Calculated properties

La-Pd-Cd compound LaPdCd [P31m, #157], neutral Cd(La) defect, 27-atom cell, chemical potentials of the pure elements | r²SCAN+SOC (remark: doubtful: it includes the strain energy of another functional's geometry) | formation energy 1.61 eV
Mn-Pt compound MnPt5 [Cmmm, #65], (010)-oriented surface, 11.7 Å thick film | r²SCAN | work function 5.48 eV
Rb2SiF6 [Fm-3m, #225], (110)-oriented surface, 11.9 Å thick film | optB88-vdW | ionization potential 8.12 eV
Cu-In-Bi compound Cu4In3Bi [Pmm2, #25] | GGA-PBEsol | bulk modulus 84 GPa
Ta3IrRh2 [P4/mmm], (101) surface, 5.5 Å film | HSE | computed band gap 0.00 eV
CoSeBr [C2/m, #12] | r²SCAN+rVV10 | bulk modulus 37 GPa
Pd2SeS3 [Pc, #7], free-standing 2D crystal, 3 layers thick | HISS | electron affinity 4.35 eV
Cu-In compound Cu5In [Cmmm, #65], (100)-oriented surface, 3.8 Å thick film | r²SCAN+SOC (remark: doubtful) | density of states within about 0.2 eV of the Fermi level 0.295 states/eV per atom
HfPt6Cu [P4/mmm], Zn substituting for Cu, 1 in 4 | r²SCAN+rVV10 | density of states within about 0.4 eV of the Fermi level 0.704 states/eV per atom
Y2CI2 [P-3m1, #164], free-standing 2D crystal, 1-layer | r²SCAN+D3(BJ) | electron affinity 4.49 eV
Sr2Ga2Ge [C2/m] | HSE | computed band gap 0.00 eV
Mg-In-Al compound Mg6InAl [P4/mmm, #123], Mn(Mg) defect (next to 4 In and 8 Mg), 1/24 substitution | GGA-PBEsol | density of states within about 0.4 eV of the Fermi level 0.436 states/eV per atom | spin polarisation near the Fermi level -6.03 % | largest spin moment on one atom 3.683 μB
strontium copper oxide (SrCu7O12) [Im-3, #204], F(O) defect, 1/24 substitution | SevenNet-0 (machine-learned potential) | substitution energy -1.88 eV
HfFeB4 [Cmmm] | LDA | computed band gap 0.00 eV
SnGe5 [P21/m] | MS0 | density of states within about 0.4 eV of the Fermi level 0.044 states/eV per atom
Ag5Cu4 [I4/mmm] | LDA (remark: doubtful: it includes the strain energy of another functional's geometry) | formation energy 0.05 eV/atom
Ba-Pt-Cu-Ga compound BaPt2CuGa4 [R-3m, #166], (10-10)-oriented surface, 3.7 Å thick film | r²SCAN | mean distance to the nearest neighbour 2.552 Å | distance between the film's outermost nuclei 5.100 Å | shortest distance between two atoms 2.364 Å
La2Rh3GaSi4 [P-4m2], neutral Rh vacancy (5-fold site), 30-atom cell | r²SCAN | density of states within about 0.4 eV of the Fermi level 0.462 states/eV per atom
zinc molybdenum oxide (Zn3Mo2O9) [P2_1/m, #11] | r²SCAN+D3(BJ) | computed widest gap near the Fermi level 3.222 eV | computed gap between filled and empty levels 3.222 eV
yttrium manganese germanide (YMn6Ge6) [P6/mmm, #191], (10-11)-oriented surface, 11.6 Å thick film | r²SCAN | mean distance to the nearest neighbour 2.553 Å | distance between the film's outermost nuclei 10.97 Å | shortest distance between two atoms 2.506 Å
Mg-Zr-Co compound MgZr3Co2 [P4/mmm, #123], (110)-oriented surface, 8.6 Å thick film | GGA-PBEsol | magnetic moment 0.00 μB/atom
cadmium tin selenide (Cd3SnSe4) [I-42m, #121] | HSE | computed smallest direct gap 2.144 eV | hole mass (harmonic mean over directions) 0.740 m_e
strontium sulfide (SrS3) [Aea2, #41], Lu(Sr) defect, x_Lu = 12.5% | r²SCAN | lattice constant a 7.001 Å | lattice constant b 7.955 Å | lattice constant c 7.024 Å | mean distance from the doped site to its 9 nearest neighbours 3.026 Å | change in volume per atom -2.888 %
titanium vanadium germanide (Ti4VGe3) [I4/mcm, #140], (100)-oriented surface, 9.9 Å thick film | r²SCAN | magnetic moment 0.26 μB/atom
Sr2Pd4PSb3 [P-4m2, #115], Cd(Sb) defect (4-fold site), 1/12 substitution | HSE (remark: doubtful: it includes the strain energy of another functional's geometry) | substitution energy 0.70 eV
hafnium vanadium tin sulfide (HfV2SnS8) [Pm, #6] | rev-vdW-DF2 | density of states within about 0.4 eV of the Fermi level 0.482 states/eV per atom | spin polarisation near the Fermi level 47.32 % | largest spin moment on one atom 1.013 μB
hafnium telluride (HfTe2) [P6_3mc, #186], Ta(Hf) defect, 1/8 substitution | mBEEF (remark: doubtful) | density of states within about 0.4 eV of the Fermi level 0.262 states/eV per atom
MgSiO3 post-perovskite [Cmcm, #63], Ni(Si) defect, 1/6 substitution | PBEsol+DMFT | largest lasting moment of a d shell in the paramagnet 0.020 μB | largest instantaneous moment of a d shell 1.165 μB
B1 TaC, Ti(Ta) defect, 1/27 substitution | r²SCAN | lattice constant a 4.459 Å | mean distance from the doped site to its 6 nearest neighbours 2.227 Å | change in volume per atom -0.222 %
potassium sodium phosphide (KNa2P) [Fm-3m, #225], (110)-oriented surface, 7.6 Å thick film | HSE12s | ionization potential 3.25 eV
scandium zirconium manganese arsenide (Sc3Zr3MnAs2) [P31m, #157] | r²SCAN | density of states within about 0.4 eV of the Fermi level 1.044 states/eV per atom
strontium niobium oxide (Sr4Nb3O10) [I4/mmm, #139], neutral V(Sr) defect (12-fold site), supercell size: 34 atoms | r²SCAN | mean outward shift of the defect site's first shell of neighbours 0.044 Å | largest shift of a host atom 0.181 Å